Calculated properties

At the HSE06-D3(BJ)//r2SCAN+rVV10 level, the reaction HfCl4 → HfCl3* + Cl* at a full inhibitor layer of pivalic acid (bound by tBuCOOH + OH* → C5H9O2* + H2O; 3.3 per nm²) on a-HfO2 with a surface OH coverage of 6.7 per nm² (1.19 nm² cell) (remark: not checked against measurements; a product has no bond to the surface, and might desorb; a surface atom is drawn up, over an unknown barrier; one patch of a glass that a learned potential made) shows a reaction energy (from the separated reactants to the adsorbed products) of -0.35 eV.